Computed values

Within r2SCAN+rVV10, PbCuI3 in P3m1 (orbitals: Cu I Pb) is found to have a Pb p-orbital character of the VBM in the freestanding monolayer of 0.0 %, a Cu s-orbital character of the CBM in the freestanding monolayer of 1 %, a Cu d-orbital contribution to the CBM of an isolated layer of 0.0 %, an I s-orbital character of the CBM in the freestanding monolayer of 12 %, an I p-projected share of the lowest unoccupied states of the isolated monolayer of 8 % and a Pb s-orbital character of the CBM in the freestanding monolayer of 0.0 %.